DFT results

stannite copper manganese tin sulfide
functional: PET-OMat-S (machine-learned potential)
lowest zone-centre optic mode frequency (negative when imaginary): 70.29 cm^-1

triclinic LiCdBO3 (lithium cadmium borate) in P-1, no. 2
functional: DFT (r2SCAN)
unit cell dimension a: 5.201 Å
lattice constant b: 5.248 Å
lattice parameter c: 6.106 Å
density: 4.503 g cm⁻³
mean nearest-neighbour (NN) spacing: 1.600 Å
measured: density 4.5 g/cm³ (α, triclinic)

monoclinic Cu2Sn2As3Sb in C2, no. 5
functional: DFT (r2SCAN)
lowest zone-centre optic mode frequency (negative when imaginary): 62.22 cm^-1

monoclinic Cd3In2GaBi3S3 in Cm, no. 8
functional: DFT (r2SCAN)
average nearest-neighbor distance at the 4-coordinate Bi site: 2.806 Å